DFT results

Calculations on monoclinic Ba2SnSb2 (#12) with DFT-LDA yield a D(E) averaged from about 0.4 eV below to about 0.4 eV above EF of 0.430 states/eV per atom.
With r2SCAN meta-GGA, we obtain for monoclinic V3WRh8 (#12) a calculated density of 11.65 g/cc, a mean NN distance of 2.608 angstrom, a lattice parameter along the a axis of 7.685 angstrom, a b-axis lattice constant of 7.699 angstrom, a lattice parameter c of 5.911 angstrom and a lattice parameter β (conventional cell) of 108.9 deg.
Calculations on trigonal TiTaNbMo6 (#149) with SevenNet-0 (machine-learned potential) yield a Voigt–Reuss–Hill shear modulus of 39.78 GPa, an E_Hill of 112.8 GPa, a frequency of the highest optical mode at Γ in the computed cell of 235.0 1/cm, a formation energy referenced to the P-31m phases of TiTa2Mo6 and TiNb2Mo6 of -1.893 meV atom⁻¹, a νH of 0.417 and a longitudinal sound speed in the polycrystalline material of 5.279 km s⁻¹.
Calculations on a (100) slab of BaPt2Zn4 (~8 Å thick, indexed on the ordered crystal's axes, outermost Zn replaced by Cd) with r2SCAN meta-GGA yield an E_vac − EF of 3.76 eV.
With r2SCAN+SOC, we obtain for rhombohedral SmTlTe2 (#166) a D(E) averaged from about 0.2 eV below to about 0.2 eV above EF of 1.121 states/eV per atom, a highest spin magnetic moment among all atomic sites of 5.182 μ_B and a largest absolute orbital contribution to an atom's magnetic moment of 1.024 μ_B.
With r2SCAN meta-GGA, we obtain for a Pd atom occupying a Ni lattice site in tetragonal Na2NiH4 (#139) (1/9 substitution) a D(E) averaged from about 0.4 eV below to about 0.4 eV above EF of 0.150 states/eV per atom.
Calculations on a Nb atom occupying a Zr lattice site in triclinic ordered Zr0.5Ti0.5MoC2 (#2) (1/4 substitution) with DFT (PBEsol) yield a D(E) averaged from about 0.4 eV below to about 0.4 eV above EF of 0.325 states/eV per atom.
Calculations on Hg3Zn2Te5 (R3m) with HSE06 hybrid DFT yield a lattice parameter along the a axis of 4.524 angstrom, a lattice parameter c of 55.46 angstrom, a calculated density of 6.947 g/cc, a mean NN distance of 2.735 angstrom and a shortest interatomic distance of 2.660 angstrom.
With HSE06 hybrid DFT, we obtain for a neutral Mg-on-Ir antisite in cubic MgYIr4 (#216) (calculated in a cell of 24 atoms) a D(E) averaged from about 0.4 eV below to about 0.4 eV above EF of 0.485 states/eV per atom.
Calculations on the (110) surface of Mn3Co (P4/mmm) (7.9 Å film) with SevenNet-l3i5 (machine-learned potential) yield a surface energy γ of 1.88 J m⁻².
Calculations on CdHg2Zn3S6 (P3m1) with DFT (PBEsol) yield a theoretical largest energy gap near the Fermi level of 0.364 eV and a theoretical energy separation between the highest filled and lowest empty states of 0.364 eV.
Calculations on HfTi2N (Cmmm) with r2SCAN meta-GGA yield a lattice parameter along the a axis of 4.599 angstrom, a b-axis lattice constant of 8.460 angstrom and a lattice parameter c of 3.047 angstrom.
With r2SCAN meta-GGA, we obtain for a (101) slab of tetragonal Nb2Cu (#140) (d_slab = 13.3 Å) a surface energy γ of 2.45 J m⁻².
With HSE06+D3, we obtain for a free-standing 2D crystal of monoclinic ordered W0.5Mo0.5STe (#10) (2L) a theoretical Eg (direct) of 1.770 eV.
With N12, we obtain for a Sn atom occupying a Sb lattice site in orthorhombic Sr2ZnSb2 (#72) (1/12 substitution) (remark: doubtful: it includes the strain energy of another functional's geometry) a ΔE_sub of 1.13 eV.
With r2SCAN meta-GGA, we obtain for a (010) slab of orthorhombic Fe5Ir (#65) (d_slab = 8.6 Å) a magnetization M of 2.66 μ_B/atom.
With DFT (PBEsol), we obtain for La2RhPdGe4 (Amm2) a ΔHf of -0.89 eV atom⁻¹.
Calculations on an As atom occupying a Bi lattice site in triclinic Sr2HgPBi (#2) (1/6 substitution) with SOGGA (remark: doubtful: it includes the strain energy of another functional's geometry) yield a ΔE_sub of -0.13 eV.
With r2SCAN meta-GGA, we obtain for a neutral As-on-Zn antisite in FrZnAs (P63/mmc) (24-atom cell) (remark: doubtful: the moment doesn't fit the electron count, so bands are partly filled on this k-mesh) a theoretical energy separation between the highest filled and lowest empty states of 0.000 eV.
With r2SCAN meta-GGA, we obtain for a neutral Y-on-Pt antisite (4-fold site) in tetragonal Y2CrPt3Si4 (#115) (calculated in a cell of 30 atoms) a mean outward relaxation of the nearest neighbours around the defect of 0.213 angstrom and a largest host-atom relaxation distance of 0.216 angstrom.
With HSE06 hybrid DFT, we obtain for the (11-20) surface of Hf4C2SiGe (P-6m2) (6.5 Å film) (remark: doubtful: the cell's symmetry or starting geometry may have kept it from a lower structure) a D(E) averaged from about 0.2 eV below to about 0.2 eV above EF of 0.458 states/eV per atom.
With SCAN+rVV10, we obtain for a (010) slab of orthorhombic RbTlAu2I4 (#23) (d_slab = 4.3 Å) (remark: doubtful: it includes the strain energy of another functional's geometry) a surface energy γ of 0.18 J m⁻².
Calculations on rhombohedral Mn2Fe2Co (#166) with r2SCAN meta-GGA yield a lowest zone-center optical phonon frequency (negative if imaginary) of 99.41 1/cm.
With HSE06 hybrid DFT, we obtain for hexagonal promethia (remark: 4f levels left out) a theoretical largest energy gap near the Fermi level of 5.302 eV and a theoretical energy separation between the highest filled and lowest empty states of 5.302 eV.
Calculations on a (100) slab of tetragonal MoNi2Si2 (#127) (d_slab = 16.8 Å) with r2SCAN meta-GGA yield a mean NN distance of 2.378 angstrom, a slab thickness between the outermost nuclei of 15.54 angstrom and a shortest interatomic distance of 2.255 angstrom.
Calculations on neutral B in an interstitial position in tetragonal RuCoNiAl (#119) (calculated in a cell of 32 atoms) with r2SCAN meta-GGA yield a D(E) averaged from about 0.4 eV below to about 0.4 eV above EF of 0.686 states/eV per atom, a spin polarisation in the vicinity of the Fermi level of -38.74 %, a total spin moment ms of the cell of 27.26 μ_B and a highest spin magnetic moment among all atomic sites of 1.959 μ_B.
With HISS, we obtain for orthorhombic Ta2SnSe4 (#44) a theoretical electronic band gap of 0.00 eV.
With MACE-MPA-0 (machine-learned potential), we obtain for a (110) slab of orthorhombic SrMg2Au (#63) (d_slab = 4.1 Å) a surface energy γ of 0.60 J m⁻².
With vdW-DF3-opt2, we obtain for a (10-10) slab of trigonal PbAl2ZrO6 (#164) (d_slab = 11.9 Å) an electron affinity χ of 3.25 eV.
Calculations on the (100) surface of CdAs2 (Pna21) (10.3 Å film) with PBEsol+D3(BJ) (remark: doubtful: it includes the strain energy of another functional's geometry) yield a surface energy γ of 0.55 J m⁻².
With HISS, we obtain for an Al atom occupying a Ga lattice site in hexagonal Y2IrGa3 (#194) (1/18 substitution) a D(E) averaged from about 0.4 eV below to about 0.4 eV above EF of 0.186 states/eV per atom.
Calculations on P substituting for Se (site 4 of 4) in a sheet of Zr3TaSe8 (6.25% P) with HSE06 hybrid DFT (remark: doubtful) yield an E_vac − EF of 5.04 eV.